Within r2SCAN, the Au-Cu-Sn compound AuCu3Sn4 (C2/m, No. 12) (biaxial ε_∥ = -2.25%, (001) plane) is found to have a density of states within about 0.2 eV of the Fermi level of 0.291 states/eV per atom.
Within PBEsol, Cs2SiSe3 (C2/m, No. 12) ([001]–[010] shear strain: +3.6%) is found to have a mean distance to the nearest neighbour of 2.691 Å, a shortest distance from Cs to its first shell of neighbours of 3.531 Å and a longest distance from Cs to its first shell of neighbours of 4.043 Å.
Within PBEsol, the Fe-Co-Pt-Ni compound FeCoPtNi (Pmmm, No. 47) (biaxial ε_∥ = -1%, (001) plane) is found to have a lattice constant a of 3.555 Å, a lattice constant b of 3.578 Å, a lattice constant c of 3.734 Å, a density of 12.88 g/cm³, a mean distance to the nearest neighbour of 2.522 Å and a shortest distance from Fe to its first shell of neighbours of 2.522 Å.
Within PBE, MnNiP (manganese nickel phosphide) (P-62m, No. 189) is found to have a volume of 11 Å³ per atom.
Ga2SbI (P-6m2, No. 187) was studied in PET-OMAD-S (machine-learned potential) (remark: doubtful: it includes the strain energy of another functional's geometry), where its formation energy equals 0.0 eV per atom.
Within PBE, Li7VAs4 (C2/c) is found to have a formation energy of -0.7 eV per atom.
Ta2WMoSe8 (tantalum tungsten molybdenum selenide) (Pmm2, No. 25) was studied in AM05 (remark: doubtful: it includes the strain energy of another functional's geometry), where its formation energy equals -0.7 eV per atom.
AuTlTe2 (gold thallium telluride) (I-4m2, No. 119) (with the lattice vectors of AgTlTe2) was studied in PBEsol (remark: doubtful), where its density of states within about 0.2 eV of the Fermi level equals 0.413 states/eV per atom.
In experiments on Pt3Fe (disordered, Fm-3m), the saturation moment per atom is 1 μB (disordered by plastic deformation, 24.9 at.% Fe). L12 Pt3Fe (Pm-3m, No. 221) was studied in PBE, where its net magnetic moment equals 1.1 μB per atom.
Within PBEsol, SnSi9 (tin silicide) (I-4, No. 82) (remark: doubtful) is found to have a mean electronic relative permittivity of 14.36 and a long-wavelength refractive index (mean over directions) of 3.789.
Within PBE, copper(II) tungstate (P-1, No. 2) (biaxial ε_∥ = +3%, (010) plane) (remark: doubtful) is found to have a net magnetic moment of 0.2 μB per atom.
Al4AsPSb2 (P1, No. 1) was studied in PBE, where its formation energy equals -0.3 eV per atom.